Calculated properties

* NaTh<sub>3</sub> (111) (Pm-3m, No. 221), 8.6 Å thick film: r2SCAN+SOC density of electronic states g(E) within roughly 0.2 eV on either side of the Fermi level 1.754 states/eV per atom
* bcc Fe (001) (Im-3m, No. 229), 5.7 Å thick film: PBEsol density of electronic states g(E) within roughly 0.2 eV on either side of the Fermi level 1.352 states/eV per atom, spin polarization near E<sub>F</sub> -70.38 %, largest single-site spin moment (m<sub>max</sub>) 3.106 Bohr magnetons
* TaSb<sub>2</sub> (001) (C2/m, No. 12), 21.4 Å thick film: PBEsol density of electronic states g(E) within roughly 0.2 eV on either side of the Fermi level 0.315 states/eV per atom
* TiRuNiAl (110) (P4mm, No. 99), 10.7 Å thick film: PBE density of electronic states g(E) within roughly 0.2 eV on either side of the Fermi level 0.438 states/eV per atom
* Ga<sub>2</sub>Al<sub>3</sub> (Immm, No. 71): PBEsol density of electronic states g(E) within roughly 0.2 eV on either side of the Fermi level 0.390 states/eV per atom
* Mo<sub>2</sub>N (R-3m, No. 166): WC density of electronic states g(E) within roughly 0.2 eV on either side of the Fermi level 0.558 states/eV per atom, ⟨v<sub>F</sub>⟩ 4.172 10⁵ m/s
* Na (0001) (P6<sub>3</sub>/mmc, No. 194), 12.4 Å thick film: RPBE density of electronic states g(E) within roughly 0.2 eV on either side of the Fermi level 0.499 states/eV per atom
* Ag (0001) (R-3m, No. 166), 14.2 Å thick film: SCC-DFTB (tight binding) density of electronic states g(E) within roughly 0.2 eV on either side of the Fermi level 0.354 states/eV per atom
* WMo (Cmmm, No. 65): LDA density of electronic states g(E) within roughly 0.2 eV on either side of the Fermi level 0.578 states/eV per atom
* WSi<sub>2</sub>, slab cut parallel to the (001) plane, roughly 8 Å in thickness, outermost Si sites occupied by Ge: PBEsol density of electronic states g(E) within roughly 0.2 eV on either side of the Fermi level 0.583 states/eV per atom
* TiNbGe4 (F222), (110) surface, 4.3 Å film: PBEsol density of electronic states g(E) within roughly 0.2 eV on either side of the Fermi level 0.543 states/eV per atom
* Nb<sub>2</sub>CO (P-6m2, No. 187): LDA density of electronic states g(E) within roughly 0.2 eV on either side of the Fermi level 0.132 states/eV per atom
* RuIr (110) (P4/mmm, No. 123), 7.6 Å thick film: PBEsol density of electronic states g(E) within roughly 0.2 eV on either side of the Fermi level 1.222 states/eV per atom
* Ni<sub>3</sub>Pd, slab cut parallel to the (111) plane, roughly 8 Å in thickness, outermost Ni sites occupied by Au: PBEsol density of electronic states g(E) within roughly 0.2 eV on either side of the Fermi level 1.248 states/eV per atom, spin polarization near E<sub>F</sub> -72.92 %, largest single-site spin moment (m<sub>max</sub>) 0.772 Bohr magnetons
* C54 TiSi<sub>2</sub> (001), 8.6 Å thick film: PBEsol density of electronic states g(E) within roughly 0.2 eV on either side of the Fermi level 0.772 states/eV per atom
* NiSi, slab cut parallel to the (001) plane, around 8 Å in thickness: PBE density of electronic states g(E) within roughly 0.2 eV on either side of the Fermi level 0.476 states/eV per atom
* TiTaAl4 (Amm2), (010) surface, 7.8 Å film: PBEsol density of electronic states g(E) within roughly 0.2 eV on either side of the Fermi level 0.510 states/eV per atom
* HfZrCN (Pmn2<sub>1</sub>, No. 31): PBE density of electronic states g(E) within roughly 0.2 eV on either side of the Fermi level 0.345 states/eV per atom, Hill-averaged shear modulus G<sub>H</sub> 146.6 GPa, modulus of elasticity (Hill average) 363.8 GPa
* HfTi<sub>3</sub>N<sub>4</sub> (010) (C2/m, No. 12), 6.1 Å thick film: LDA density of electronic states g(E) within roughly 0.2 eV on either side of the Fermi level 0.474 states/eV per atom
* CrB-type ZrNi: PBEsol density of electronic states g(E) within roughly 0.2 eV on either side of the Fermi level 0.688 states/eV per atom, ⟨v<sub>F</sub>⟩ 3.135 10⁵ m/s
* TaNbC<sub>2</sub> (11-20) (P-6m2, No. 187), 7.4 Å thick film: revPBE density of electronic states g(E) within roughly 0.2 eV on either side of the Fermi level 0.534 states/eV per atom
* Fe<sub>3</sub>Ni<sub>2</sub> (0001) (R-3m, No. 166), 4.0 Å thick film: PBEsol density of electronic states g(E) within roughly 0.2 eV on either side of the Fermi level 1.150 states/eV per atom, spin polarization near E<sub>F</sub> -68.81 %, largest single-site spin moment (m<sub>max</sub>) 2.721 Bohr magnetons
* Si<sub>2</sub>CGe (11-20) (R3m, No. 160), 8.4 Å thick film: LDA density of electronic states g(E) within roughly 0.2 eV on either side of the Fermi level 0.293 states/eV per atom
* Ni<sub>3</sub>Fe (100) (I4/mmm, No. 139), 3.5 Å thick film: PBEsol density of electronic states g(E) within roughly 0.2 eV on either side of the Fermi level 1.244 states/eV per atom, spin polarization near E<sub>F</sub> -62.55 %, largest single-site spin moment (m<sub>max</sub>) 2.926 Bohr magnetons